* PdGe₂Te₄ (space group No. 166): r²SCAN+rVV10 width of hyperbolic range 0.00 eV, mean interband ε2 from 800 to 2500 nm 42
* Y₂Rh₃PdGe₄ (space group No. 115): r2SCAN meta-GGA width of hyperbolic range 0.00 eV, mean interband ε2 from 800 to 2500 nm 43
* IrB (space group No. 129): r2SCAN meta-GGA width of hyperbolic range 0.00 eV, mean interband ε2 from 800 to 2500 nm 27
* Zn13Al3 (space group Amm2): r2SCAN meta-GGA width of hyperbolic range 0.00 eV, mean interband ε2 from 800 to 2500 nm 64
* Pd₈Bi₄S (space group No. 25): r2SCAN meta-GGA width of hyperbolic range 0.00 eV, mean interband ε2 from 800 to 2500 nm 51
* CuNiSe4 (space group C2/m): r2SCAN meta-GGA width of hyperbolic range 0.00 eV, mean interband ε2 from 800 to 2500 nm 53
* Sc5Au4Zn (space group P4/mmm): r2SCAN meta-GGA width of hyperbolic range 0.00 eV, mean interband ε2 from 800 to 2500 nm 24
* ZrAg₉ (space group No. 12): r2SCAN meta-GGA width of hyperbolic range 0.00 eV, mean interband ε2 from 800 to 2500 nm 41
* PtAu₂Sn₂Bi₂ (space group No. 12): r2SCAN meta-GGA width of hyperbolic range 0.00 eV, mean interband ε2 from 800 to 2500 nm 66
* Mg₂Ni₂Al (space group No. 71): r2SCAN meta-GGA width of hyperbolic range 0.00 eV, mean interband ε2 from 800 to 2500 nm 23
* ordered LiMgRhIn₀.₅Ga₀.₅ (space group No. 115): r2SCAN meta-GGA width of hyperbolic range 0.00 eV, mean interband ε2 from 800 to 2500 nm 21
* SrNiRhAl5 (space group Imm2): r2SCAN meta-GGA width of hyperbolic range 0.00 eV, mean interband ε2 from 800 to 2500 nm 37
* LaPt₂Zn₉ (space group No. 141): r2SCAN meta-GGA width of hyperbolic range 0.00 eV, mean interband ε2 from 800 to 2500 nm 54
* Ca₂Ni₄InSi₃ (space group No. 115): r2SCAN meta-GGA width of hyperbolic range 0.00 eV, mean interband ε2 from 800 to 2500 nm 36
* ordered Mg₀.₅Zn₀.₅Ga (space group No. 123): r2SCAN meta-GGA width of hyperbolic range 0.00 eV, mean interband ε2 from 800 to 2500 nm 44
* Sr₃Ga₂SnSi (space group No. 44): r2SCAN meta-GGA width of hyperbolic range 0.43 eV, mean interband ε2 from 800 to 2500 nm 8.4
* Sn₂BiTe (space group No. 141): r²SCAN+rVV10 width of hyperbolic range 0.00 eV, mean interband ε2 from 800 to 2500 nm 54
* Au₃InGa₂ (space group No. 11): r2SCAN meta-GGA width of hyperbolic range 0.00 eV, mean interband ε2 from 800 to 2500 nm 52
* Pt₁₂AgSn₃ (space group No. 123): r2SCAN meta-GGA width of hyperbolic range 0.00 eV, mean interband ε2 from 800 to 2500 nm 39
* CaMg₄Au (space group No. 51): r2SCAN meta-GGA width of hyperbolic range 0.00 eV, mean interband ε2 from 800 to 2500 nm 41
* Cu2RhSn (space group P4/mmm): r2SCAN meta-GGA width of hyperbolic range 0.00 eV, mean interband ε2 from 800 to 2500 nm 23
* MgTiPt2 (space group P4/mmm): r2SCAN meta-GGA width of hyperbolic range 0.00 eV, mean interband ε2 from 800 to 2500 nm 47
* La₈Ir₃ (space group No. 148): r2SCAN meta-GGA width of hyperbolic range 0.00 eV, mean interband ε2 from 800 to 2500 nm 39
* La₄Ag₂ZnAl (space group No. 166): r2SCAN meta-GGA width of hyperbolic range 0.00 eV, mean interband ε2 from 800 to 2500 nm 34